Simulation summary

formula  symmetry  case  functional  remark  result
tetragonal Y₁₆Si₁₁Te  P4̄, no. 81  dilute-limit Te incorporation  r2SCAN meta-GGA  -  dopant heat of solution ΔH_sol -2.38 eV; dopant solution energy at the solubility limit 0.62 eV; dopant relaxation volume 6.1 Å3
tetragonal Sc₁₆Ge₁₁Te  P4̄, no. 81  dilute-limit Te incorporation  r2SCAN meta-GGA  -  dopant heat of solution ΔH_sol -1.20 eV; dopant solution energy at the solubility limit 0.88 eV; dopant relaxation volume 7.3 Å3
monoclinic Hf₁₅MoGe₁₆ (hafnium molybdenum germanide)  Cm, no. 8  dilute-limit Mo incorporation  r2SCAN meta-GGA  -  dopant heat of solution ΔH_sol 0.87 eV; dopant solution energy at the solubility limit 1.68 eV; dopant relaxation volume -5.2 Å3; solute-vacancy binding energy 0.46 eV
hexagonal Zr₃₅Te (zirconium telluride)  P6̄m2, no. 187  dilute-limit Te incorporation  r2SCAN meta-GGA  -  dopant heat of solution ΔH_sol -1.24 eV; dopant solution energy at the solubility limit 1.07 eV; dopant relaxation volume -4.6 Å3; solute-vacancy binding energy 0.44 eV
HfV15B16  Pmm2  dilute Hf solute  r2SCAN meta-GGA  -  dopant heat of solution ΔH_sol 0.14 eV; dopant solution energy at the solubility limit 1.20 eV; dopant relaxation volume 7.8 Å3; solute-vacancy binding energy 0.21 eV
orthorhombic W₁₆Mo₁₅Ru intermetallic  Immm, no. 71  dilute-limit Ru incorporation  r2SCAN meta-GGA  with the Ru on W  dopant heat of solution ΔH_sol 0.71 eV; dopant solution energy at the solubility limit 0.78 eV; dopant relaxation volume -2.1 Å3; solute-vacancy binding energy 0.50 eV
Ta11TcGe24  Pmmm  dilute Tc solute  r2SCAN meta-GGA  -  dopant heat of solution ΔH_sol -0.53 eV; dopant solution energy at the solubility limit 0.07 eV; dopant relaxation volume -4.9 Å3; solute-vacancy binding energy 0.39 eV
orthorhombic Cu₂₄Al₇Sb (copper aluminum antimonide)  Imm2, no. 44  dilute-limit Sb incorporation  r2SCAN meta-GGA  -  dopant heat of solution ΔH_sol 0.79 eV; dopant solution energy at the solubility limit 0.79 eV; dopant relaxation volume 9.3 Å3; solute-vacancy binding energy 0.40 eV